{"formula": "bare Mo(110) surface", "case": "bis(cyclopentadienyl)dihydridomolybdenum adsorbed on a full inhibitor layer of (dimethylamino)trimethylsilane (bound by SiMe3(NMe2) → SiC5H14N* + ½ H2; 2.0 per nm²), less one molecule per cell,, slab cell with a surface area of 1.54 nm²", "xc": "optB88-vdW//r2SCAN+rVV10", "remark": "not checked against measurements", "molecular adsorption energy, E(surface + molecule) − E(surface) − E(molecule) [eV]": -2.56}
{"formula": "amorphous InGaZnO4", "case": "O atom (bonded to 1 In and 3 Zn; to 2 In and 1 Zn without the defect; 3.42 Å from the defect) at interstitial H (charge -1; as a hydroxyl; nearest metals Ga at 2.5 Å, Zn at 2.7 Å, In at 3.0 Å, In at 3.2 Å and Zn at 3.6 Å)", "xc": "HSE06 on r2SCAN geometries", "remark": "such values missed their lab check; a learned potential made the glass; metals trap two of the electrons, and in HSE06 such forms are almost never as stable as charge +1; includes a lasting rearrangement of the glass", "¹⁷O quadrupolar coupling constant C_Q [MHz]": -1.88}
{"formula": "H interstitial in amorphous In-Ga-O (In:Ga = 3:1)", "case": "model 8 (180 atoms/cell)", "xc": "HISS + transition-state theory with r2SCAN prefactors", "remark": "a learned potential made the glass; the activation energy is too high, to judge by measurements", "log10 D (cm²/s) at 100 °C, q = +1": -22.9, "log10 D (cm²/s) at 200 °C, q = +1": -18.4, "log10 D (cm²/s) at 300 °C, q = +1": -15.4, "log10 D (cm²/s) at 400 °C, q = +1": -13.3}
{"formula": "the asymmetric 88° grain boundary (0 -1 1)/(2 3 -1) in δ-Ni2Si", "xc": "r2SCAN meta-GGA", "area-normalised excess volume [angstrom]": 0.10, "shortest silicon-silicon distance [angstrom]": 2.47, "nearest-neighbour Si–Ni spacing (minimum) [angstrom]": 2.22, "shortest nickel-nickel distance [angstrom]": 2.41}
{"formula": "gaseous AlF3⁺", "case": "doublet, cation of: aluminium trifluoride", "xc": "ωB97X-D3(BJ)", "ω_harm (mode 1 of 6, numbered by increasing wavenumber) [cm^-1]": 156, "ω_harm (mode 2 of 6, numbered by increasing wavenumber) [cm^-1]": 194, "ω_harm (mode 3 of 6, numbered by increasing wavenumber) [cm^-1]": 334, "ω_harm (mode 4 of 6, numbered by increasing wavenumber) [cm^-1]": 518, "ω_harm (mode 5 of 6, numbered by increasing wavenumber) [cm^-1]": 667, "ω_harm (mode 6 of 6, numbered by increasing wavenumber) [cm^-1]": 1080}
{"formula": "aqueous [Fe(CN)6]⁴⁻", "case": "octahedral, singlet, ligand bound by 6 C; ligand, in any protonation state: cyanide", "xc": "ωB97M-V/SMD//B3LYP-D4 with 12 explicit outer waters", "total IAO charge of the explicit outer hydration shell [e]": -0.76}
{"formula": "monoclinic ZrO2", "sg": "P21/c", "case": "F on O's site, in its lowest form at each charge", "xc": "HSEsol", "remark": "the supercell may bias an open shell's anisotropy; not checked against measurements", "lowest eigenvalue of the elastic dipole tensor in charge state 0 (positive for lattice expansion) [eV]": 0.3, "median of the three elastic dipole tensor eigenvalues for the defect with charge 0 (positive when the crystal tends to expand) [eV]": 1.8, "elastic dipole tensor, max. principal value (q = 0, > 0 for expansion) [eV]": 4.3}
{"formula": "free-standing (011) slab of polar orthorhombic (Pca21) HfO2 with 12 cation layers", "case": "c as the polar axis, uptake of 3 H2O per surface plus transfer of 1 H⁺ from the positive to the negative surface, cell area 37 Å²", "xc": "r2SCAN+rVV10", "remark": "not checked against measurements; some molecules are loosely bound and turn easily; sensitive to the arrangement of H", "vacuum level offset ΔE_vac (positive polar face minus negative polar face) [eV]": 0.07, "ionisation energy minus that of the adsorbate-free film (taken from the bulk valence band edge, mean of both sides) [eV]": -0.14}
{"formula": "Si3N4 on polar-face GaN", "case": "N atom (bonded to 1 H at 1.02 Å and 3 Ga at 1.92 to 1.94 Å; 0.9 Å into the GaN from the interface at the N face (000-1) of GaN) in a stack", "xc": "HSE06 ΔSCF", "remark": "atoms' shifts narrowly missed their lab check; one small model of the interface", "N 1s BE shift (reference: mean peak position inside the GaN) [eV]": 0.83}
{"formula": "tetragonal WSi2", "sg": "I4/mmm", "case": "structure type C11b, tensile axis [001], superposed hydrostatic tension held at 2 GPa, other stresses relaxed, hydrostatic state taken as zero stress and strain", "xc": "r2SCAN meta-GGA", "remark": "past the first instability in r2SCAN", "W-Si bond length (most elongated bond of this type) under a tensile strain of 10% [angstrom]": 2.918, "W-Si bond length (most elongated bond of this type) under a tensile strain of 12.5% [angstrom]": 3.001, "W-Si bond length (most elongated bond of this type) under a tensile strain of 15% [angstrom]": 3.091, "W-Si bond length (most elongated bond of this type) under a tensile strain of 16.2% [angstrom]": 3.136, "W-Si bond length (most elongated bond of this type) under a tensile strain of 17.5% [angstrom]": 3.185, "W-Si bond length (most elongated bond of this type) under a tensile strain of 20% [angstrom]": 3.281}
{"formula": "polar orthorhombic (Pca21) ZrO2 with Ga on 6.25% of the cation sites and compensating vacancies on 1.56% of the O sites", "case": "(111) film, +2% biaxial strain, one Zr30Ga2O63 SQS", "xc": "DFT-LDA", "remark": "not checked against measurements", "a-axis length [angstrom]": 5.243, "b-axis lattice parameter [angstrom]": 5.038, "lattice constant c [angstrom]": 5.049}
{"formula": "5-layer stack of WSe2 in AbA BcB CbC AcA CbC stacking", "case": "stacking listed bottom to top, anions in uppercase", "xc": "DFT-LDA", "remark": "not checked against measurements", "lattice constant set equal to that of the freestanding monolayer [angstrom]": 3.252, "electrostatic potential of the top vacuum region relative to the bottom one [mV]": -67.5, "out-of-plane 2D polarisation (positive upwards) [pC/m]": -0.598}